Calculated properties

With r2SCAN+rVV10, we obtain for K2Li2PaTe4 (C2/m) a net magnetic moment of 0.0 μB/atom. With r2SCAN, we obtain for CsCO2N5 (C2/c) an electron density of states mass of 19 m_e, an effective density of conduction states at 300 K of 2.1e+21 per cm³, a distance to the next conduction band of 0.00 eV, a hole density of states mass of 33 m_e, an effective density of valence states at 300 K of 4.8e+21 per cm³ and a distance to the next valence band of 0.00 eV. With r2SCAN, we obtain for ScErO2Se (P21/m) a mean Bader charge (Er) of 2.10 e, a mean Bader charge (Sc) of 2.03 e, a mean Bader charge (O) of -1.38 e and a mean Bader charge (Se) of -1.38 e. Calculations on Ru3La2 (Cmce) with r2SCAN yield an interband ε2 (0.5 eV) of 84, an interband ε2 (0.75 eV) of 49, an interband ε2 (1 eV) of 40, an interband ε2 (1.25 eV) of 36, an interband ε2 (1.5 eV) of 32 and an interband ε2 (2 eV) of 28. Calculations on BiSrBaSbO6 (P-1) with r2SCAN shifted to the HSE06 gap yield a refractive index at long wavelengths of 2.13, an electronic permittivity of 4.53, a refractive index at 589 nm of 2.21, a birefringence at long wavelengths of 0.026, a birefringence at 589 nm of 0.030 and a Abbe number of 19. Calculations on ordered RuSn0.5Ge0.5 (P4/mmm) with r2SCAN yield a colour CIELAB (L*) of 78, a colour CIELAB (a*) of -6, a colour CIELAB (b*) of 3 and a colour CIELAB (C*) of 7. With r2SCAN, we obtain for Sn3In3Ca2 (Pmmm) an absorption of a small sphere in water (400 to 700 nm) of 11 μm²/μm³ and an absorption of a small sphere in water (700 to 1350 nm) of 2.2 μm²/μm³. With r2SCAN, we obtain for YFe4Ge6 (I-42m) a nearest neighbours (Fe–Ge) of 2.29 Å and a nearest neighbours (Y–Ge) of 3.07 Å. Calculations on Ga3NiCo2 (P4/mmm) with r2SCAN yield a log moment slope with log volume of 2.12 and a hydrostatic bulk modulus of 177 GPa. Calculations on C14H11Br2N (P21) with r2SCAN+rVV10 yield a bulk over shear modulus of 2.76, a longitudinal sound speed of 2.97 km/s, a transverse sound speed of 1.47 km/s, a mean sound speed of 1.65 km/s, a Debye temperature of 224 K and a minimum lattice thermal conductivity of 0.68 W/(m K). Calculations on AlMg14La (P-6m2) with r2SCAN yield a states at the Fermi level of 0.48 per eV per atom. Calculations on Sr2CaSnS4 (P2/m) with r2SCAN yield a r2SCAN gap without the coupling of 1.99 eV. Calculations on iridium-193 Mössbauer spectra of Ir7V3 (C2/m) with r2SCAN yield a mean isomer shift against Ir metal of 0.77 mm/s. With r2SCAN, we obtain for InCu5P (P4/mmm) a formation energy of 0.0 eV/atom. With r2SCAN, we obtain for RuMgY (P21/c) an interband ε2 (3 eV) of 14 and an interband ε2 (5 eV) of 5.1. Calculations on AgTl2Br2Cl2 (Pmm2) with r2SCAN+rVV10 shifted to the HSE06 gap yield a refractive index at long wavelengths of 2.58, an electronic permittivity of 6.64, a refractive index at 589 nm of 2.01, a birefringence at long wavelengths of 0.933, a birefringence at 589 nm of 0.128 and an onset of direct absorption at 1 per μm of 1.04 eV.